| Formula | Symmetry | System | Method | Remark | Result |
|---|---|---|---|---|---|
| Si co-doped with B (10^18.65 cm⁻³) and Sn (10^19.1 cm⁻³) and grown at 800 °C | - | - | Our DFT code (r2SCAN) | an upper limit | base-10 logarithm of the compensating charge per cubic centimeter 12 |
| Ga$_{2}$I$_{3}$ | P2$_{1}$/c | - | hybrid DFT (HSE06) | - | calculated direct band gap 3.06 eV |
| Li$_{2}$SnF$_{6}$ | P$\bar{3}$1m | - | r2SCAN+rVV10 | - | DOS effective mass of electrons m$_{de}$ 0.80 m_0; electron effective mass in the lightest direction 0.81 m_0; m*$_{e}$ along the heaviest axis 0.81 m_0; splitting between the lowest and next conduction bands at the conduction band minimum 5.00 eV; DOS effective mass m$_{d}$* for holes 23.65 m_0; m$_{h}$* along the lightest direction 6.52 m_0 |
| Pd$_{3}$Ag | Pm$\bar{3}$m | - | DFT (r2SCAN) | - | cell volume per atom 15.4 Å3/atom |
| rocksalt PaC | - | - | r2SCAN+rVV10 | - | formation energy per atom -0.58 eV/atom |
| 1200 °C-grown Si with 10^20.4/cm³ Ga doping | - | - | HSE (25% exact exchange in Si, 33% in Ge) defect energies with mass action | - | common logarithm of the number of holes per cubic centimeter 20.40; log10 dopant solubility [cm^-3] 20.06; thermodynamic supersaturation 0.211 eV |
| CuAlSiTe4 | I-4 | (110) surface | HSE06, with the vacuum from r2SCAN+rVV10 | - | IP (HSE06) 5.80 eV; EA (HSE06, most stable surface) 4.20 eV |
| LiMg$_{3}$ | P4/mmm | - | DFT (r2SCAN) | - | cell volume per atom 21.0 Å3/atom |
| Pt$_{5}$Au | P4/mmm | - | r2SCAN+rVV10 | - | formation energy per atom 0.03 eV/atom |
| β-HfNBr | R-3m | - | r2SCAN+D4 | - | calculated bandgap 2.16 eV |
| Cs$_{4}$ZnO$_{3}$ | Aea2 | - | DFT (r2SCAN) | - | formation energy per atom -1.30 eV/atom |
| Ca2ZrHO2 | P4/nmm | - | r2SCAN+rVV10 | - | cell volume per atom 13.6 Å3/atom |
| Ba$_{2}$RhIr$_{3}$ | Pmna | - | DFT (r2SCAN) | - | formation energy per atom -0.14 eV/atom |
| Ca$_{5}$Pd$_{2}$ | C2/c | interstitial hydrogen atom | DFT (r2SCAN) | - | H–host binding energy for a single guest atom 0.72 eV; ΔV$_{rel}$(H_i) -8.1 Å^3; ΔM$_{tot}$ of the cell on adding one H atom 0.00 μB |
| 4H polytype of SiC containing 10^17 Ga dopant atoms/cm³ after growth at 1200 °C in a 10^0 bar hydrogen ambient with anion share 1 | - | - | VASP (PBEsol with hybrid band edges) | hydrogen from H2 or its compound with the anion, whichever gives it the lower chemical potential; in holes, at the solubility limit | log10 of the doping limit in cm⁻³ 14.50 |
| AgTa3O8 | C2/c | - | DFT (r2SCAN) | - | formation energy per atom -2.73 eV/atom |
| KVO$_{3}$·H$_{2}$O | Pna2$_{1}$ | - | DFT (r2SCAN) | - | formation energy per atom -1.97 eV/atom |
| Cd-doped InP (8×10¹⁶ cm⁻³) under +0.1% strain | - | - | VASP (PBEsol) | - | E$_{b}$ 43.1 meV; square root of the mean-square radius 2.67 nm; freeze-out temp. 143 K |
| BAs, doped with 10^19 cm⁻³ Be, grown at 900 °C with anion share 1 | - | - | VASP (PBEsol) | an upper limit | base-10 logarithm of the compensating charge per cubic centimeter 12 |
| Rb$_{2}$Zn$_{3}$S$_{4}$ | Ibam | phosphorus substitutional on sulfur | the study of a defect (r2SCAN, against HSE06's band edges) | - | formation energy of the defect with the Fermi level at mid-gap, under growth conditions that favour it 0.87 eV |
| Ca$_{2}$PdF$_{6}$ | Cmce | - | hybrid DFT (HSE06) | - | calculated direct band gap 3.84 eV |
| OV⁰ in 3C-SiC with cap Ge+Ge and back C at (−2, −2, −2)% strain | - | - | r2SCAN with broken-symmetry determinants | - | E$_{S}$ − E$_{T}$ 0.11 eV |
| SrLaGa(010) surface | Cmcm | - | DFT-PBE | - | work function Φ 2.42 eV |
| Mg$_{3}$O$_{2}$(OH)$_{2}$ | R$\bar{3}$m | - | DFT (r2SCAN) | - | formation energy per atom -2.35 eV/atom |